Calculations on the band of the torsion of OH bonded to Hf (3 modes per cell) on (-111) facet of monoclinic HfO2 hydroxylated to 2.3 terminal and 2.3 bridging OH sites per nm² (1.3 nm² cell) with PBEsol (remark: not checked against measurements) yield an IR band intensity per simulation cell (electric field along the surface normal) of 150 km/mol.
Calculations on the band of the symmetric N-H stretch of weakly hydrogen-bonded NH2 bonded to Si (2 modes per cell) at the reacting site before the step N-H* + SiH3(NiPr2) → N-SiH3* + HNiPr2 on β-Si3N4(0001) with 6.0 NH2 and 6.0 NH per nm² (1.5 nm² cell) with PBEsol (remark: not checked against measurements; rough, from few k-points) yield a total in-plane IR intensity per cell (both components added) of 490 km/mol.